crystal & space group & system & functional & remark & result \\
\hline
MoV2CrN4 & P-3m1, #164 & ordered, space group P-3m1, 9% unlike pairs & AM05 & - & electronic DOS in a window of about ±0.4 eV centered on the Fermi energy 0.465 states/eV per atom \\
W2HfN3 & P21/m, #11 & - & rev-vdW-DF2 & - & electronic DOS in a window of about ±0.4 eV centered on the Fermi energy 0.290 states/eV per atom \\
Zn3Pb3S2Te4 & P4mm, #99 & in the unit cell of Pb3Cd3S2Te4 & WC & - & electronic DOS in a window of about ±0.4 eV centered on the Fermi energy 0.335 states/eV per atom \\
IrCaSr2S6 & P21/c, #14 & - & LDA & - & electronic DOS in a window of about ±0.4 eV centered on the Fermi energy 0.654 states/eV per atom \\
AlIr6Co & P4/mmm, #123 & in the unit cell of CoCu6Al & PBEsol & - & electronic DOS in a window of about ±0.4 eV centered on the Fermi energy 0.629 states/eV per atom \\
Zn7CuO8 & P4/mmm & +2% biaxial strain in the (110) plane & r2SCAN & - & electronic DOS in a window of about ±0.4 eV centered on the Fermi energy 0.076 states/eV per atom; spin polarization near the Fermi level -79.63 %; largest on-site spin moment 0.640 Bohr magnetons; ΔE vs. the undeformed cell 7.379 meV/atom; average in-plane stress (tensile positive) 6.021 GPa \\
Cr4SiN3 & P63/mmc, #194 & - & PBEsol & not the ground state; doubtful & electronic DOS in a window of about ±0.4 eV centered on the Fermi energy 0.703 states/eV per atom; spin polarization near the Fermi level 20.39 %; largest on-site spin moment 2.259 Bohr magnetons \\
Cr6C5 & C2/m, #12 & - & optB86b-vdW & - & electronic DOS in a window of about ±0.4 eV centered on the Fermi energy 1.007 states/eV per atom \\
GaZn2Pd4Mg & Cmmm, #65 & - & PBEsol & - & electronic DOS in a window of about ±0.4 eV centered on the Fermi energy 0.302 states/eV per atom \\
TaV3Pd4 & P-1 & - & SG4 & - & electronic DOS in a window of about ±0.4 eV centered on the Fermi energy 0.919 states/eV per atom \\
VMoCr2N4 & P-6m2, #187 & ordered, space group P-6m2, 18% unlike pairs & HSE06 & - & electronic DOS in a window of about ±0.4 eV centered on the Fermi energy 0.326 states/eV per atom \\
Ni4Hf8As3P & Cm, #8 & - & LDA & - & electronic DOS in a window of about ±0.4 eV centered on the Fermi energy 0.676 states/eV per atom \\
Co2BiF9 & P321, #150 & - & r2SCAN & doubtful & electronic DOS in a window of about ±0.4 eV centered on the Fermi energy 0.521 states/eV per atom \\
WNb2TaTe8 & P-6m2, #187 & - & LDA & - & electronic DOS in a window of about ±0.4 eV centered on the Fermi energy 0.636 states/eV per atom \\
BiFeO4 & I41/a, #88 & pressurized to 6 GPa & r2SCAN & - & electronic DOS in a window of about ±0.4 eV centered on the Fermi energy 0.216 states/eV per atom; spin polarization near the Fermi level 41.33 %; largest on-site spin moment 2.749 Bohr magnetons \\
Ga8RuU2 & P4/mmm, #123 & [001] axis strained uniaxially by +0.8% & PBEsol+SOC & not the ground state; doubtful & electronic DOS in a window of about ±0.4 eV centered on the Fermi energy 1.166 states/eV per atom; largest on-site spin moment 1.020 Bohr magnetons; maximum absolute site-resolved orbital moment m_orb 1.188 Bohr magnetons \\